First-principles data

crystal & space group & method & V/N [Å^3/atom] \\
\hline
Ta$_{5}$Ge & #115 & r2SCAN & 18 \\